Crystal, Symmetry, Case, Theory, Remark, Result
Ca2CoCuN2, Pmmm, "Co-site Ir, sublattice concentration 1/4", r²SCAN+rVV10, -, total spin moment m_s of the cell 0.029 Bohr magnetons; largest single-site spin moment (m_max) 1.522 Bohr magnetons
ordered Hf0.75Zr0.25Se1.25Te0.75, P1, "Hf-site Nb (next to 4 Se and 2 Te), sublattice concentration 1/6", r²SCAN+D3(BJ), doubtful, total spin moment m_s of the cell 0.917 Bohr magnetons; largest single-site spin moment (m_max) 0.681 Bohr magnetons
O12UY6, R-3, "O-site N (4-fold site), sublattice concentration 1/24", PBEsol+SOC, -, total spin moment m_s of the cell 1.001 Bohr magnetons; largest single-site spin moment (m_max) 0.492 Bohr magnetons; largest magnitude of the atomic orbital moment μ_L 0.002 Bohr magnetons
rhombohedral Sb2Te3, R-3m, "Sb-site Nb, sublattice concentration 1/14", r²SCAN+rVV10, -, total spin moment m_s of the cell 2 Bohr magnetons; largest single-site spin moment (m_max) 1.533 Bohr magnetons
CoAl11, P-3m1, "neutral B interstitial, 48-atom cell", HSE06 hybrid DFT, doubtful, total spin moment m_s of the cell 5.157 Bohr magnetons
CdCr2O6Sn, R3, "Cd-site In, sublattice concentration 1/4", r²SCAN+rVV10, -, total spin moment m_s of the cell 24.93 Bohr magnetons; largest single-site spin moment (m_max) 3.018 Bohr magnetons
In2Rb4S5, P-1, "S-site N (site 3 of 5), 5% N doping", r2SCAN meta-GGA, -, total spin moment m_s of the cell 1 Bohr magnetons; largest single-site spin moment (m_max) 0.785 Bohr magnetons
Rb2CdPb, Cmcm, "neutral Pb vacancy, 32-atom cell", r²SCAN+rVV10, "doubtful: the moment doesn't fit the electron count, so bands are partly filled on this k-mesh", total spin moment m_s of the cell 0.750 Bohr magnetons; largest single-site spin moment (m_max) 0.036 Bohr magnetons